Calculated properties

compound	space group	case	method	remark	result
TaPdNi2Ge2	P4mm	-	SevenNet-0 (machine-learned potential)	-	wavenumber of the lowest-lying optical phonon at the Brillouin zone centre (negative if imaginary) 47.07 1/cm
AlB4N5	Imm2, orthorhombic	pressurized to 6 GPa	r²SCAN	-	wavenumber of the lowest-lying optical phonon at the Brillouin zone centre (negative if imaginary) 306.8 1/cm; average lattice thermal conductivity at 300 K 214.5 W/m·K; Tr(κ_L)/3 at 300 K with zero isotopic mass variance 246.2 W/m·K
Ti2Fe3P2	R3m	-	PBEsol+U	-	wavenumber of the lowest-lying optical phonon at the Brillouin zone centre (negative if imaginary) 201.2 1/cm
ordered CaSe0.25Te0.75	Cmmm, orthorhombic	-1.5% uniaxial strain parallel to [010]	PBEsol	-	wavenumber of the lowest-lying optical phonon at the Brillouin zone centre (negative if imaginary) 57.92 1/cm; direction-averaged optical dielectric constant 6.715; directionally averaged long-wavelength refractive index 2.591
HfTi2InB	P4/mmm, tetragonal	-	HSE06	-	wavenumber of the lowest-lying optical phonon at the Brillouin zone centre (negative if imaginary) 111.6 1/cm
Lu2PdAg	P4/mmm	-	r²SCAN	doubtful	wavenumber of the lowest-lying optical phonon at the Brillouin zone centre (negative if imaginary) 67.90 1/cm
TiAgSn	F-43m, cubic	-	PBEsol	not the ground state	wavenumber of the lowest-lying optical phonon at the Brillouin zone centre (negative if imaginary) 165.0 1/cm
MgCuIn	F-43m	-	PET-OMat-S (machine-learned potential)	-	wavenumber of the lowest-lying optical phonon at the Brillouin zone centre (negative if imaginary) 143.5 1/cm
Cd2Sn2S3Se	Cm, monoclinic	-	r²SCAN	-	wavenumber of the lowest-lying optical phonon at the Brillouin zone centre (negative if imaginary) 33.54 1/cm; direction-averaged optical dielectric constant 9.516; directionally averaged long-wavelength refractive index 3.085
Y2PtAl3	R-3m, rhombohedral	-	BEEF-vdW	-	wavenumber of the lowest-lying optical phonon at the Brillouin zone centre (negative if imaginary) 93.98 1/cm
CuSn2GaO4	C2/m, monoclinic	+3% uniaxial strain parallel to [001]	HSE06	-	wavenumber of the lowest-lying optical phonon at the Brillouin zone centre (negative if imaginary) 75.31 1/cm
In2Al2SbAs3	P-4m2	-	HSE06	-	wavenumber of the lowest-lying optical phonon at the Brillouin zone centre (negative if imaginary) 41.70 1/cm
Ba2TiPtO6	Fm-3m, cubic	-	PET-OMat-S (machine-learned potential)	-	wavenumber of the lowest-lying optical phonon at the Brillouin zone centre (negative if imaginary) 125.1 1/cm; average lattice thermal conductivity at 300 K 4.796 W/m·K; Tr(κ_L)/3 at 300 K with zero isotopic mass variance 4.810 W/m·K
BaSrZnB2O6	Cm, monoclinic	-	MACE-MPA-0 (machine-learned potential)	-	wavenumber of the lowest-lying optical phonon at the Brillouin zone centre (negative if imaginary) 78.08 1/cm
Pb3SnSeTe3	P4/mmm, tetragonal	(001) in-plane biaxial strain of +3%, no out-of-plane cell relaxation	GFN1-xTB (tight binding)	-	wavenumber of the lowest-lying optical phonon at the Brillouin zone centre (negative if imaginary) -116.3 1/cm
CsAgTe	P4/nmm, tetragonal	-	r²SCAN	-	wavenumber of the lowest-lying optical phonon at the Brillouin zone centre (negative if imaginary) 21.04 1/cm
Ba2C2Te	C2/m, monoclinic	-	HISS	-	wavenumber of the lowest-lying optical phonon at the Brillouin zone centre (negative if imaginary) 70.08 1/cm
TiAuIn2	P4/mmm	-	PBEsol	-	wavenumber of the lowest-lying optical phonon at the Brillouin zone centre (negative if imaginary) 59.36 1/cm
hexagonal MnCoGe	P63/mmc, hexagonal	-	r²SCAN	-	wavenumber of the lowest-lying optical phonon at the Brillouin zone centre (negative if imaginary) -72.34 1/cm
Sc2HfIr2	P-3m1	+0.75% uniaxial strain along [11-20]	PET-MAD-S 1.6 (machine-learned potential)	-	wavenumber of the lowest-lying optical phonon at the Brillouin zone centre (negative if imaginary) 115.8 1/cm
Gd3ScO	Pm-3m	-	HISS	not the ground state	wavenumber of the lowest-lying optical phonon at the Brillouin zone centre (negative if imaginary) 97.99 1/cm
YNi4Sn	Cmmm, orthorhombic	-	HSE06	-	wavenumber of the lowest-lying optical phonon at the Brillouin zone centre (negative if imaginary) 81.27 1/cm
manganese	R-3m, rhombohedral	+1% (0001) biaxial strain	PET-OMAD-S (machine-learned potential)	-	wavenumber of the lowest-lying optical phonon at the Brillouin zone centre (negative if imaginary) 112.2 1/cm
LaCu2HgSi	I4mm	on the lattice of LaZn2HgSi	r²SCAN	-	wavenumber of the lowest-lying optical phonon at the Brillouin zone centre (negative if imaginary) 43.30 1/cm